Computed values

Within HSE06 on r²SCAN geometries, an O atom (bonded to 4 Ga; 2.62 Å from the defect) at an O vacancy holding one H (charge +1; as H on metal; the missing O was bonded to 3 Ga; nearest metals Ga at 1.8 Å, Ga at 1.8 Å, Ga at 2.0 Å, Zn at 2.9 Å and Ga at 3.0 Å) in amorphous Ga-Zn oxide (Ga:Zn = 5:1) (remark: such values missed their lab check; a learned potential made the glass; the sign means little, as η is near 1) is found to have a ¹⁷O quadrupolar coupling constant C_Q of -2.40 MHz. Within LAK on r²SCAN geometries, an O atom (bonded to 2 In and 2 Zn; 3.99 Å from the defect) at interstitial H (charge -1; as a hydroxyl; nearest metals Ga at 2.4 Å, In at 2.5 Å, Ga at 2.5 Å, Zn at 2.6 Å and Zn at 2.6 Å) in amorphous In-Ga-Zn-O (In:Ga:Zn = 5:1:6) (remark: such values missed their lab check; a learned potential made the glass; it may ionize in a larger cell; metals trap two of the electrons, and in HSE06 such forms are almost never as stable as charge +1; includes a lasting rearrangement of the glass) is found to have a ¹⁷O quadrupolar coupling constant C_Q of 3.33 MHz. An O atom (bonded to 1 Ga and 2 Zn; 3.85 Å from the defect) at interstitial H (charge +1; as a hydroxyl; nearest metals Ga at 2.4 Å, Zn at 2.6 Å, Ga at 3.2 Å, Zn at 3.4 Å and Zn at 3.6 Å) in amorphous gallium zinc oxide with an atomic Ga:Zn ratio of 1:1 was studied in HSE06 on r²SCAN geometries (remark: such values missed their lab check; a learned potential made the glass; includes a lasting rearrangement of the glass), where its ¹⁷O quadrupolar coupling constant C_Q equals 5.01 MHz. Within DFT-r2SCAN, an O atom (bonded to 3 In and 1 Ga; 3.42 Å from the defect) at an O vacancy (charge +2; the missing O was bonded to 3 Ga; nearest metals Ga at 2.0 Å, Ga at 2.2 Å, Ga at 2.3 Å, Ga at 3.2 Å and In at 3.5 Å) in amorphous indium gallium oxide with an atomic In:Ga ratio of 1:1 (remark: such values missed their lab check; a learned potential made the glass) is found to have a ¹⁷O quadrupolar coupling constant C_Q of -1.95 MHz and an EFG asymmetry parameter η of 0.60. An O atom (bonded to 2 In and 2 Zn; 3.28 Å from the defect) at interstitial H (charge -1; as a hydroxyl; nearest metals Ga at 2.5 Å, In at 2.6 Å, In at 2.7 Å, Zn at 2.8 Å and In at 2.8 Å) in amorphous In-Ga-Zn-O (In:Ga:Zn = 3:1:1) was studied in LAK on r²SCAN geometries (remark: such values missed their lab check; a learned potential made the glass; it may ionize in a larger cell; metals trap two of the electrons, and in HSE06 such forms are almost never as stable as charge +1), where its ¹⁷O quadrupolar coupling constant C_Q equals 2.48 MHz. An O atom (bonded to 3 In at 2.05 to 2.21 Å) in amorphous indium zinc oxide with an atomic In:Zn ratio of 2:1 (defect-free, melt-quenched sample 3) was studied in HSE06 on r²SCAN geometries (remark: such values missed their lab check; a learned potential made the glass), where its ¹⁷O quadrupolar coupling constant C_Q equals 2.97 MHz. An O atom (bonded to 2 Ga and 1 Zn at 1.86 to 2.08 Å) in amorphous In-Ga-Zn oxide (In:Ga:Zn = 1:4:1) (defect-free, quenched sample 3) was studied in HSE06 on r²SCAN geometries (remark: such values missed their lab check; a learned potential made the glass), where its ¹⁷O quadrupolar coupling constant C_Q equals 4.92 MHz. Within HSE06 on r²SCAN geometries, an O atom (neighbours In at 2.02 Å (which has 4 O), In at 2.09 Å (5 O), In at 2.16 Å (5 O); 2.61 Å from the defect) at an O vacancy (charge 0; the missing O was bonded to 1 In, 1 Ga and 1 Zn; nearest metals Zn at 1.6 Å, Ga at 1.6 Å, In at 2.2 Å, Ga at 3.2 Å and Ga at 3.7 Å) in amorphous In-Ga-Zn-O (In:Ga:Zn = 3:2:1) (remark: such values missed their lab check; a learned potential made the glass) is found to have a ¹⁷O quadrupolar coupling constant C_Q of 5.23 MHz and an EFG asymmetry parameter η of 0.41.